Computed values

CuAu4Sn in C2/m / PET-OMAD-S (machine-learned potential) (remark: doubtful: the cell and its end members may not have kept one structure) / energy of mixing ΔE_mix (reference states: Cu5Sn and Au5Sn, both in space group C2/m) -19.92 meV per atom